First-principles data

- CoCuMg$_{14}$O$_{16}$ [P4/mmm]: PET-OMat-S (machine-learned potential) volume 10 Å³/atom
- cadmium chloride (CdCl$_2$), atomically thin sheet: HSE06@PBE electron affinity 3.7 eV
- RhRu$_{11}$ [Amm2]: PET-OMat-S (machine-learned potential) bulk modulus 293 GPa
- BN, sheet, +2% biaxial strain in its plane: DFT-r2SCAN energy relative to the unstrained cell 23.32 meV/atom, mean in-plane stress, positive in tension 6.721 N/m